{"compound": "ThSbTe", "space_group": "P4/nmm", "method": "r2SCAN+rVV10", "volume [Å³ per atom]": 30}
{"compound": "Hf3NiN", "space_group": "Cmcm", "method": "r2SCAN+rVV10", "volume [Å³ per atom]": 15}